Computed values

| compound | symmetry | case | theory | remark | result |
|---|---|---|---|---|---|
| cubic Cu3As | Pm-3m | - | PBE+D3 | - | electronic density of states near the Fermi level (within about 0.2 eV) 0.286 states/eV per atom |
| tetragonal HfZr2VN4 | P4mm | - | LDA | - | electronic density of states near the Fermi level (within about 0.2 eV) 0.549 states/eV per atom; spin polarization near EF 32.84 %; maximum local spin moment 1.247 μ_B |
| cubic PtNiSi | F-43m | at a pressure of 2.5 GPa | WC | - | electronic density of states near the Fermi level (within about 0.2 eV) 0.588 states/eV per atom; Fermi velocity averaged over the Fermi surface 6.840 10⁵ m/s |
| trigonal Ga3Sb2As | P3m1 | (0001) biaxial strain, ε = +1.5% | GGA-PBE | - | electronic density of states near the Fermi level (within about 0.2 eV) 0.039 states/eV per atom |
| tetragonal CoNiSnSi | P4mm | - | GGA-PBEsol | doubtful | electronic density of states near the Fermi level (within about 0.2 eV) 0.534 states/eV per atom |
| tetragonal WMn3Zn4 | P4/mmm | - | GGA-PBE | - | electronic density of states near the Fermi level (within about 0.2 eV) 0.541 states/eV per atom; spin polarization near EF -11.47 %; maximum local spin moment 3.083 μ_B |
| orthorhombic MoGeSi | Cmmm | +2.4% strain applied along the [001] axis | revPBE | doubtful | electronic density of states near the Fermi level (within about 0.2 eV) 0.133 states/eV per atom |
| tetragonal Li5ZrNAs2 | P4/mmm | - | WC | - | electronic density of states near the Fermi level (within about 0.2 eV) 0.103 states/eV per atom |